First-principles data

With DFT-LDA, we obtain for Cd2SnSiAs4 [I-42m] a lowest zone-center optical phonon frequency (negative if imaginary) of 47.11 cm-1. With DFT (PBEsol), we obtain for Rb2AsOF5 [I4mm] ((110) plane strained biaxially by +0.5%) a lowest zone-center optical phonon frequency (negative if imaginary) of 41.47 cm-1, a one-third of the trace of the high-frequency dielectric tensor of 2.122 and a directionally averaged long-wavelength refractive index of 1.457. Calculations on WPd4 [R-3m] with HSE06 hybrid DFT yield a lowest zone-center optical phonon frequency (negative if imaginary) of 50.63 cm-1. With DFT (PBEsol), we obtain for Ti3MoWAl [I4/mmm] a lowest zone-center optical phonon frequency (negative if imaginary) of 96.65 cm-1. With r2SCAN meta-GGA, we obtain for Ga5AlN6 [Cmmm] ((001) plane strained biaxially by +2%) a lowest zone-center optical phonon frequency (negative if imaginary) of 128.9 cm-1, a one-third of the trace of the high-frequency dielectric tensor of 6.973 and a directionally averaged long-wavelength refractive index of 2.641. Calculations on ZrInSeS [R3m] with MACE-MPA-0 (machine-learned potential) yield a lowest zone-center optical phonon frequency (negative if imaginary) of 14.30 cm-1. With r2SCAN meta-GGA, we obtain for orthorhombic Cu2GeSe3 a lowest zone-center optical phonon frequency (negative if imaginary) of 53.03 cm-1, an average lattice thermal conductivity at room temperature of 5.547 W/(m·K) and an average κ_L at room temperature (isotopically pure) of 5.603 W/(m·K). As measured, Cu2GeSe3 (Imm2) has a thermal conductivity of 2.4 W/(m K) (polycrystal, 298 K). Calculations on WPt2 [Immm] with HSE06 hybrid DFT yield a lowest zone-center optical phonon frequency (negative if imaginary) of 114.0 cm-1.